{"compound": "Mo4Au3O12", "space_group": "Im-3", "system": "-2% biaxial strain in the (001) plane", "method": "PET-OMat-S (machine-learned potential)", "E(ε) − E(0) [meV atom⁻¹]": 8.529, "⟨σ∥⟩ (tension positive) [GPa]": -5.122}
{"compound": "Cu2ZnGeS2Te2", "space_group": "C2", "method": "PBEsol+D3(BJ)", "enthalpy of formation [eV/atom]": -0.23}
{"compound": "Ca2MnS3", "space_group": "C2/m", "system": "at 6 GPa", "method": "PBEsol+DMFT", "highest long-lived on-site d-electron moment in the paramagnetic (PM) phase [Bohr magnetons]": 4.753, "maximum short-time (τ = 0) d-shell moment [Bohr magnetons]": 4.779}
{"compound": "YB2", "space_group": "P6/mmm", "system": "on the lattice of NpB2", "method": "DFT (PBEsol)", "mean NN distance [Å]": 2.041, "average Y-site bond length (12 nearest neighbors) [Å]": 2.637}